Calculated properties

Crystal  Symmetry  Functional  Magnetisation [T]  Spin polarisation at Fermi level [%]
monoclinic NiPt8Ga2  C2/m  r²SCAN  0.090  -3